DFT results

[HSE06] quartz-type germania, iridium dopant on a germanium site (remark: this charge state isn't settled): shortest Ir–O separation, defect charge -1 = 1.95 Å, iridium displacement from the lattice site in the -1 charge state = 0.12 Å, shortest Ir–O separation, defect charge -3 = 1.87 Å, iridium displacement from the lattice site in the -3 charge state = 0.68 Å
[HSE06] orthorhombic SBT [Cmc2₁], iridium dopant on a tantalum site: shortest Ir–O separation, defect charge -1 = 1.93 Å, iridium displacement from the lattice site in the -1 charge state = 0.09 Å, shortest Ir–O separation, defect charge -2 = 2.01 Å, iridium displacement from the lattice site in the -2 charge state = 0.11 Å